Computed values

We ran DFT-PBEsol on Ni2SnBi (P3m1) and found that its density of states N(E) averaged over approximately EF ± 0.4 eV is 0.539 states/eV per atom.

We ran r²SCAN+D3(BJ) on NbVBr6 (P-31m) (on the lattice of NbVI6) and found that its largest atomic spin magnetic moment is 2.524 μB.

When Cu3Ag (I4/mmm) is calculated with r²SCAN+SOC, the density of states N(E) averaged over approximately EF ± 0.2 eV is 0.280 states/eV per atom and the average vF is 11.33 10⁵ m/s.

We ran DFT-HSE06 on Y3ScPt4Ag4 (Cm) (+3.6% uniaxial strain along [100], other dimensions held) and found that its density of states N(E) averaged over approximately EF ± 0.4 eV is 0.402 states/eV per atom, its strain energy per atom is 11.53 meV atom⁻¹ and its axial stress under uniaxial loading (tensile positive) is 5.007 GPa.

When CaPS3 (R-3) (+1.5% uniaxial strain along [1-100]) is calculated with HSE06+D3, the average strain perpendicular to the loading direction is -0.335 %.

We ran DFT-PBEsol on WPd4 (I4/m) and found that its ΔEf is -0.13 eV per atom.

When carbon diselenide (P42/mnm) (at 6 GPa) is calculated with GLLB-SC, the CBM effective mass is 0.53 mₑ.

We ran DFT-PBEsol on TiMoPtSi3 (Amm2) (+1.2% uniaxial strain along [001]) and found that its density of states N(E) averaged over approximately EF ± 0.2 eV is 0.590 states/eV per atom, its strain energy per atom is 0.604 meV atom⁻¹ and its axial stress under uniaxial loading (tensile positive) is 1.031 GPa.

We ran DFT-r2SCAN on ZrVF6 (I4/mmm) and found that its total magnetic moment per atom is 0.00 μB/atom.

When Li2CrBr4 (C2/m) is calculated with DFT-r2SCAN, the V/N is 23.5 Å3/atom.

We ran DFT-PBEsol on FePtAl2 (P4/mmm) and found that its density ρ is 9.961 g cm⁻³, its mean distance to the closest neighbouring atom is 2.506 Å, its a is 2.951 Å, its unit-cell edge length c is 5.835 Å and its mean distance d_avg of the 14 nearest atoms from the Pt site is 2.767 Å.

We ran DFT-r2SCAN on TaRhCoZn (F-43m) (+3.6% biaxial strain in the (110) plane, other dimensions held) and found that its total magnetic moment per atom is 0.26 μB/atom.

When ordered ZnS0.75Te0.25 (Pm) is calculated with DFT-PBEsol, the ΔEf is -0.67 eV per atom.

We ran GAM on Sc2GeSe4 (Fd-3m) and found that its V/N is 27.3 Å3/atom.

When FeCo5Ga4 (P4/mmm) (+0.8% biaxial strain in the (100) plane) is calculated with SevenNet-0 (machine-learned potential), the strain energy per atom is 0.588 meV atom⁻¹ and the mean in-plane stress (negative in compression) is 0.991 GPa.

We ran DFT-r2SCAN on LuSiO (R-3m) and found that its directionally averaged hole effective mass (harmonic mean) is 0.614 mₑ and its median energy of optical transitions is 4.178 eV.

When CaRu2BPb2 (P4/mmm) is calculated with HSEsol, the density of states N(E) averaged over approximately EF ± 0.2 eV is 0.203 states/eV per atom.

When CuSnZn2O4 (Imm2) is calculated with PBEsol+DMFT, the computed bandgap energy is 1.85 eV.

When Sr3Ta2TiO9 (P-3m1) (-0.8% uniaxial strain along [11-20]) is calculated with DFT-HSE06, the density of states N(E) averaged over approximately EF ± 0.4 eV is 0.194 states/eV per atom, the strain energy per atom is 0.585 meV atom⁻¹ and the axial stress under uniaxial loading (tensile positive) is -1.862 GPa.

We ran DFT-PBEsol on FeAs3O7 (C2221) (remark: not the ground state) and found that its ΔEf is -1.00 eV per atom.

When Rb2CdTiO4 (I-4) is calculated with r²SCAN+D3(BJ) (remark: without LO-TO splitting), the ω_max(Γ) is 774 cm^-1.

We ran PET-OMat-S (machine-learned potential) on Ti3NbCN2 (Imm2) and found that its isotropic shear modulus μ (Hill approximation) is 124.4 GPa, its Hill-averaged Young's modulus is 314.3 GPa, its isotropic Poisson ratio (VRH) is 0.264, its longitudinal acoustic velocity (polycrystalline average) is 8.255 km s⁻¹, its polycrystalline transverse sound velocity is 4.678 km s⁻¹ and its Debye temperature from elastic constants is 685.3 K.

We ran DFT-r2SCAN on LiHfCoGe (F-43m) and found that its CBM effective mass is 1.16 mₑ.

We ran DFT-r2SCAN on CuGeF6 (R-3) (remark: doubtful: the average over energy may be far from the value at the Fermi level itself, and can even change the other way) and found that its density of states N(E) averaged over approximately EF ± 0.4 eV is 0.334 states/eV per atom.

We ran DFT-PBEsol on La2Al2Pb3Ge (P3m1) (+1.6% uniaxial strain along [11-20], other dimensions held) and found that its mean distance to the closest neighbouring atom is 2.951 Å, its minimum first-shell coordination distance d_min of Pb is 2.824 Å and its maximum first-shell bond length around lead is 2.874 Å.

When TiFePb (P63/mmc) is calculated with PET-OMat-S (machine-learned potential) (remark: not the ground state), the ΔEf is 0.19 eV per atom.

We ran optB86b-vdW on MgNi2Ga (P4/mmm) and found that its density of states N(E) averaged over approximately EF ± 0.4 eV is 0.523 states/eV per atom.

When BiSb5Te9 (P3m1) (on the lattice of InSb5Te9) is calculated with HSEsol, the computed bandgap energy is 0.38 eV.

When Au5BiS4 (P-1) is calculated with PET-OMat-S (machine-learned potential), the bulk modulus B0 is 40 GPa.

When C12H8O4S4 (C2221) (-1.2% biaxial strain in the (001) plane) is calculated with rVV10, the CBM effective mass is 1.69 mₑ.

When Mo3Ru3AgAl (Pmm2) is calculated with DFT-HSE06, the ΔEf is 0.19 eV per atom.

We ran PET-OMat-S (machine-learned potential) on Ta2RuSi2 (P4/mbm) (remark: without LO-TO splitting) and found that its ω_max(Γ) is 460 cm^-1.